We ran r2SCAN on Cs3BiAs2O8 [P-3m1] and found that its As NQCC (absolute value) is 45.9 MHz and its As NQR frequency ν_NQR (highest line) is 23.0 MHz.
When GaCo4Sc2Ge3 [P-4m2] is calculated with r2SCAN, the Sc 3d PDOS at EF (states/eV/Sc atom) is 0.88, the Co 3d PDOS at EF (states/eV/Co atom) is 1.05, the Ga 4s PDOS at EF (states/eV/Ga atom) is 0.037, the Ga 4p PDOS at EF (states/eV/Ga atom) is 0.46, the Ge 4s PDOS at EF (states/eV/Ge atom) is 0.036 and the Ge 4p PDOS at EF (states/eV/Ge atom) is 0.34.
When AgZr5 [P4/mmm] is calculated with r2SCAN, the volume is 22.2 A^3/atom.
When Ba2MgBi2 [Ibam] is calculated with r²SCAN + SOC, the valence-band spin splitting Δv is 0.00 meV, the valence-band spin-splitting coefficient α is 0.00 eV Å, the energy separation of the spin-split conduction bands is 0.00 meV and the spin-splitting parameter α of the conduction band is 0.00 eV Å.
When CrBi3Se6 [P21/m] is calculated with r²SCAN+rVV10, the slope of Eg versus pressure is -18.0 meV/GPa, the computed volume deformation potential of the band gap aV is 0.64 eV, the computed dE_g^dir/d ln V is -0.29 eV, the log-log slope of magnetic moment versus volume is 0.24 and the bulk modulus under hydrostatic loading is 35.5 GPa.
When InUCl5 [C2/c] is calculated with r²SCAN+U, the net magnetic moment μ is 0.00 Bohr magnetons per atom.
When Mn2DyGe2 [I4/mmm] is calculated with r2SCAN, the germanium 4p occupation number per atom is 3.3 and the occupied Ge 4p band center relative to the Fermi level is -3.39 eV.
When K2PrNdSe4 [P2/m] is calculated with r²SCAN+rVV10, the volume is 30.7 A^3/atom.
We ran r²SCAN+U on VMnO4 [C2/m] and found that its avg. Bader charge (Mn) is 1.89 e, its avg. Bader charge (V) is 2.34 e and its avg. Bader charge (O) is -1.06 e.
We ran r2SCAN on NiSc2Ge2 [P4/mbm] and found that its nearest-neighbour Ni–Ge distance is 2.43 Å and its nearest-neighbour Sc–Ge distance is 2.69 Å.
We ran r2SCAN on SnNi2Y4Ge4 [C2/m] and found that its K0 is 93 GPa.
When FeRuIrAl [F-43m] is calculated with r²SCAN + SOC, the Fe orbital moment for magnetization along the a axis is 0.072 Bohr magnetons, the Ru orbital moment for magnetization along the a axis is 0.014 Bohr magnetons and the Ir orbital moment for magnetization along the a axis is 0.015 Bohr magnetons.
We ran r2SCAN on Ga3La5 [C2/m] and found that its ΔEf is -0.52 eV per atom.
We ran r2SCAN on half-Heusler NbCoSb [F-43m] and found that its volume is 17.5 A^3/atom.
We ran r2SCAN on Ti2Ta2Ir [I4/mmm] and found that its mean atoms-in-molecules (AIM) basin volume for Ti is 10.2 Å³, its mean atoms-in-molecules (AIM) basin volume for Ta is 19.3 Å³ and its mean atoms-in-molecules (AIM) basin volume for Ir is 22.9 Å³.
We ran r2SCAN on ZnAu2Pd2La [Cmmm] and found that its free-carrier plasma frequency is 4.95 eV, its Fermi velocity vF (rms) is 6.61 ×10⁵ m/s, its resistivity–mean free path product (ρλ) is 14.1 ×10⁻¹⁶ Ω m², its lowest Drude plasma frequency is 3.50 eV, its largest principal value of ωp is 6.29 eV and its electrical resistivity times electron mean free path (ρ·λ) for transport along the best axis is 9.69 ×10⁻¹⁶ Ω m².
When CaTe [Pm-3m] is calculated with r²SCAN+rVV10 (remark: elastically unstable), the elastic tensor component C11 is 131 GPa, the elastic tensor component C12 is 1.3 GPa and the elastic tensor component C44 is -1.6 GPa.
When ZnInF5·7H2O [P-1] is calculated with r²SCAN+rVV10, the energy offset between the first and second valence bands is 0.00 eV.
We ran r²SCAN+rVV10 on C12H10N2S2 [P21] and found that its computed bandgap energy is 2.51 eV.
We ran r2SCAN on A15 AlV3 and found that its bare intraband plasma frequency ħω_p is 2.65 eV, its lowest plasmon frequency is 18.95 eV, its fraction of incident sunlight absorbed by an opaque specimen is 41 %, its T_lum (film thickness 10 nm) is 16 % and its average interband ε₂ between 800 and 2500 nm is 44.
We ran r²SCAN+rVV10 on C14H12CoN4 [C2/c] and found that its elastic tensor component C11 is 171 GPa, its elastic tensor component C12 is 11.3 GPa, its elastic tensor component C13 is 11.5 GPa, its elastic tensor component C22 is 6.1 GPa, its elastic tensor component C23 is 5.8 GPa and its elastic tensor component C33 is 26.7 GPa.
We ran r2SCAN on NiPt2Ge [P4/mmm] and found that its computed bandgap energy is 0.00 eV.
When SnTiS4 [C2/m] is calculated with r²SCAN+rVV10, the optical dielectric constant (real part, 633 nm) is 10 and the ε″(633 nm) is 8.0.
We ran r²SCAN+U on Ni2Sr3O6 [R-3c] and found that its Nv at 300 K is 4.8e+20 cm⁻³, its spacing between the uppermost valence band and the next one of like spin is 0.00 eV and its splitting between the highest spin-up and highest spin-down valence states is 0.06 eV.
We ran r²SCAN+U on Fe-1212 (FeCu2YSr2O7) [Ima2] and found that its main component Vzz of the EFG tensor at Cu is -10.2 ×10²¹ V/m², its asymmetry parameter η of the Cu EFG tensor is 0.04, its Cu NQCC (absolute value) is 54.0 MHz, its Cu NQR frequency ν_NQR (highest line) is 27.0 MHz, its main component Vzz of the EFG tensor at Fe is -9.84 ×10²¹ V/m² and its asymmetry parameter η of the Fe EFG tensor is 0.28.
We ran r2SCAN on ZnAu2AgBa [I-4m2] and found that its mean atoms-in-molecules (AIM) basin volume for Ba is 26.2 Å³, its mean atoms-in-molecules (AIM) basin volume for Ag is 21.2 Å³, its mean atoms-in-molecules (AIM) basin volume for Au is 27.0 Å³ and its mean atoms-in-molecules (AIM) basin volume for Zn is 17.2 Å³.
When Sr4Pd4Al [P42/n] is calculated with r2SCAN, the avg. Bader charge (Sr) is 1.29 e, the avg. Bader charge (Pd) is -1.67 e and the avg. Bader charge (Al) is 1.49 e.
When AlKF4 [P21/m] is calculated with r²SCAN shifted to the HSE06 gap, the n(0) is 1.37, the electronic dielectric constant is 1.87, the optical constant n at 589 nm is 1.37, the long-wavelength birefringence is 0.002, the optical birefringence at 589 nm is 0.002 and the νd is 140.
When Ga6RuNiSr2 [C2/m] is calculated with r2SCAN, the nearest-neighbour Ni–Ga distance is 2.32 Å, the nearest-neighbour Ru–Ga distance is 2.46 Å and the nearest-neighbour Sr–Ga distance is 3.27 Å.
When C26H16CuN4O4 [P-1] is calculated with r²SCAN+rVV10, the me* at 4° from [1−10] is 9.0 m0.
When Na3RhN6O12 [R-3m] is calculated with r2SCAN, the main component Vzz of the EFG tensor at Rh is 0.026 ×10²¹ V/m², the asymmetry parameter η of the Rh EFG tensor is 0.00, the main component Vzz of the EFG tensor at N is -7.14 ×10²¹ V/m², the asymmetry parameter η of the N EFG tensor is 0.18, the N NQCC (absolute value) is 3.53 MHz and the N NQR frequency ν_NQR (highest line) is 2.81 MHz.
We ran r2SCAN on Cu9YSi2 [I41/amd] and found that its volume is 13.1 A^3/atom.